DFT results

Mn2 N1 Ni1 Pt1 [P4/mmm, tetragonal] | r2SCAN | heat of formation: -0.55 eV per atom
Ag1 B3 O5 [Pna2₁, orthorhombic] | r2SCAN | b-axis hole effective mass: 2.1 mₑ | hole effective mass along [100]: 5.1 mₑ | c-axis hole effective mass: 6.9 mₑ
Ag2 F5 Sc1 [Pnma, orthorhombic] | r2SCAN | average QTAIM atomic volume of Ag: 17.5 Å3 | average QTAIM atomic volume of Sc: 8.1 Å3 | average QTAIM atomic volume of F: 12.2 Å3
Au3 Ba1 Sr1 [Cmcm, orthorhombic] | r2SCAN | density of states at the Fermi energy including spin-orbit interaction: 0.46 per eV per atom
Ni1 Pt3 [C2/m, monoclinic] | r2SCAN | Fermi-level density of states: 0.86 per eV per atom
Cd2 F6 K1 [P3̄1m, trigonal] | r2SCAN | cell volume per atom: 17.9 A^3/atom
Cu1 Mn2 O8 P2 [P1̄, triclinic] | r2SCAN+U | mean Cu spin moment together with the spin it induces in its surroundings: 1 Bohr magnetons | mean Mn spin moment together with the spin it induces in its surroundings: 5 Bohr magnetons
Cr1 P1 S1 Se3 [C2/m, monoclinic] | r2SCAN+rVV10 | average QTAIM atomic volume of Cr: 10.5 Å3 | average QTAIM atomic volume of P: 13.8 Å3 | average QTAIM atomic volume of Se: 29.6 Å3 | average QTAIM atomic volume of S: 24.5 Å3
F6 K1 Rb2 Sn1 [R3̄m, rhombohedral] | r2SCAN | calculated minimum direct band gap: 2.56 eV | calculated electronic band gap E_g with SOC included: 2.34 eV
Cr1 Li4 O12 Sb1 W2 [P1, triclinic] | r2SCAN+U | maximum spin moment within an atomic sphere: 2.37 Bohr magnetons
CaLaAgFeO6 [Pc] | r2SCAN+U | single-crystal elastic constant C44: 59.2 GPa | single-crystal elastic constant C55: 65.7 GPa | single-crystal elastic constant C66: 38.0 GPa | single-crystal elastic constant C15: -1.1 GPa | single-crystal elastic constant C25: 5.6 GPa | single-crystal elastic constant C35: -20.9 GPa
Cr1 Fe4 Pt1 [F4̄3m, cubic] | r2SCAN | 400–700 nm absorption cross section per volume of a sphere in water in the small-particle limit: 12 μm²/μm³ | 700–1350 nm absorption cross section per volume of a sphere in water in the small-particle limit: 3.7 μm²/μm³